{"compound": "Fe8SnGeSi6", "space_group": "R3", "method": "DFT-PBE", "density of states within about 0.4 eV of the Fermi level [states/eV per atom]": 0.734, "spin polarisation near the Fermi level [%]": -43.98, "largest spin moment on one atom [μB]": 1.789, "energy of mixing from Fe4GeSi3 and Fe4SnSi3 in the R3 structure [meV/atom]": 1.113}
{"compound": "Hf3Cu4Ge2", "space_group": "P-62m", "method": "optB88-vdW", "density of states within about 0.4 eV of the Fermi level [states/eV per atom]": 0.318}